DFT results

T2-MgAl2C2 (space group P-3m1, No. 164), (01-12)-oriented surface by r²SCAN -> surface energy σ 1.8 J m⁻²
In2AlSb3 (space group I-4m2, No. 119), (110)-oriented surface by r2SCAN+rVV10 -> surface energy σ 0.8 J m⁻²
ZnBe4Se5 (space group P21), (001) surface by r2SCAN+rVV10 -> surface energy σ 0.6 J m⁻²
ZnSnN2 (space group P31m, No. 157), (10-10)-oriented surface by r2SCAN+rVV10 -> surface energy σ 1.4 J m⁻²
InGaF4 (space group Pnma, No. 62), (010)-oriented surface by r²SCAN -> surface energy σ 0.1 J m⁻²
RbBaCuSnSe4 (space group I-4, No. 82), (100)-oriented surface by r²SCAN -> surface energy σ 0.2 J m⁻²
Ru2ZrAl (space group P4/mmm, No. 123), (111)-oriented surface by r²SCAN -> surface energy σ 2.3 J m⁻²
BeGeSi29N40 (space group Pm), (001) surface by r²SCAN -> surface energy σ 2.6 J m⁻²
Al2W3N6 (space group Cmcm, No. 63), (001)-oriented surface by r²SCAN -> surface energy σ 2.0 J m⁻²
Pt2Sb (space group Pnma, No. 62), (100)-oriented surface by r²SCAN -> surface energy σ 0.6 J m⁻²
CaHf15O31 (space group P1, No. 1), (100)-oriented surface by r²SCAN -> surface energy σ 1.4 J m⁻²
Th2MoO5 (space group I4/m, No. 87), (121)-oriented surface by r²SCAN -> surface energy σ 1.1 J m⁻²
W3OsC2 (space group P-6m2, No. 187), (10-10)-oriented surface by r²SCAN -> surface energy σ 3.4 J m⁻²
SnGe3O8 (space group Cmmm, No. 65), (100)-oriented surface by r²SCAN -> surface energy σ 1.1 J m⁻²
MnPdAu (space group P1), (001) surface by r²SCAN -> surface energy σ 1.1 J m⁻²
Mg10Ni3O16 (space group C2/m, No. 12), (001)-oriented surface, non-spin-polarized by r2SCAN+U -> surface energy σ 1.1 J m⁻²